DFT results

Within DFT-HSE06, Ba$_2$FeMoSe$_6$ in I4/m, no. 87 (remark: doubtful) is found to have a theoretical band gap of 0.0 eV. Within AM05, YSc2Al3N6 in Cm is found to have a theoretical band gap of 2.6 eV. Within DFT-PBE, Ag$_2$CoSn in P4/nmm, no. 129 is found to have a theoretical band gap of 0.0 eV. Within HSE06@PBE, SnCdSSe in R3m, no. 160 is found to have a theoretical band gap of 1.1 eV.